Simulation summary

Crystal & Space group & Case & Method & Distance between the Mg-O neighbours that the load stretches most (at 0% shear strain) [Å] & Distance between the Mg-O neighbours that the load stretches most (at 1.4% shear strain) [Å] & Distance between the Mg-O neighbours that the load stretches most (at 3.5% shear strain) [Å] & Distance between the Mg-O neighbours that the load stretches most (at 7% shear strain) [Å] & Distance between the Mg-O neighbours that the load stretches most (at 10.5% shear strain) [Å] & Distance between the Mg-O neighbours that the load stretches most (at 14% shear strain) [Å] \\
\hline
MgO (magnesia) & Fm-3m & in shear on (110) along [1-10], other stresses relaxed & DFT-r2SCAN & 2.098 & 2.113 & 2.137 & 2.182 & 2.232 & 2.287 \\